| formula | space group | theory | remark | formation energy from the elements [eV per atom] |
|---|---|---|---|---|
| ordered In0.4Al0.6P0.4Sb0.6 | R3m | mBEEF | - | -0.29 |
| intermetallic SrCuZnGa | R3m | HSE06 | doubtful: it includes the strain energy of another functional's geometry | -0.26 |
| Y2Se2Te | Immm | PBEsol | - | -1.73 |
| KHBr2 | R-3m | r2SCAN+D3(BJ) | - | -1.25 |
| Cs3TaS2Po2 | Fmm2 | HSE06 | - | -1.09 |
| intermetallic NbIrGa | P-62m | PET-OMat-S (machine-learned potential) | - | -0.52 |
| intermetallic PdAuAgCu | P4mm | MS-PBEl | - | -0.09 |
| Y2RuAgC (yttrium ruthenium silver carbide) | P4/mmm | r2SCAN | - | -0.48 |
| BSi2P | I-42d | r2SCAN+rVV10 | doubtful: it includes the strain energy of another functional's geometry | -0.21 |
| LuScAl2O6 | R3 | mBEEF | doubtful: the cell isn't fully relaxed | -3.52 |
| intermetallic Zr3RuZn2 | P4/mmm | r2SCAN+rVV10 | - | -0.44 |
| intermetallic Au6Ag | P4/mmm | HSE06 | - | 0.05 |
| ordered BeCdSe1.5S0.5 | Cm | PBEsol | - | -0.67 |
| Sr3La2O6 | I4/mmm | r2SCAN+D3(BJ)-ATM | doubtful: it includes the strain energy of another functional's geometry | -3.03 |
| B4NPAs2 | Pm | PBEsol | - | -0.09 |
| intermetallic Ti3In | Pm-3n | revTPSS | doubtful: it includes the strain energy of another functional's geometry | -0.18 |
| ordered Zn0.5Cd0.5Se0.25Te0.75 | Amm2 | MS-B86bl | - | -0.45 |
| HfPdNi2Ge2 (hafnium palladium nickel germanide) | P4mm | HSE06 | doubtful: it includes the strain energy of another functional's geometry | -0.50 |
| Al4BSb5 | R3m | SevenNet-0 (machine-learned potential) | - | 0.03 |
| Sr4GeSeI2 | P2/m | AM05 | - | -1.38 |
| BaAu2PbTe4 (barium gold lead telluride) | I222 | r2SCAN | - | -0.59 |
| VZr2Se6 (vanadium zirconium selenide) | P-31m | rVV10 | - | -1.04 |
| ordered Mg0.75Zn0.25Se | P-43m | PBEsol | - | -1.06 |
| intermetallic IrRhZnGa | F-43m | MS2 | doubtful: it includes the strain energy of another functional's geometry | -0.51 |
| K3Ta2SbO9 | P-3m1 | MACE-MPA-0 (machine-learned potential) | - | -2.45 |
| Fr5HF4 | I4/m | r2SCAN | - | -2.25 |
| SrCr2C2 | I4/mmm | PBEsol | - | -0.03 |
| ordered BeCd0.5Zn0.5Se2 | R3m | MS-PBEl | - | -0.64 |
| LiZn2AlO4 (lithium zinc aluminum oxide) | I-42m | RPA@r2SCAN | - | -2.36 |
| KSnH (potassium tin hydride) | Ama2 | PET-OMAD-S (machine-learned potential) | - | -0.22 |
| HfZrTiTe6 (hafnium zirconium titanium telluride) | R3 | r2SCAN+D3(BJ) | - | -0.95 |
| Ce2Rh | R-3m | HSE06 | - | -0.50 |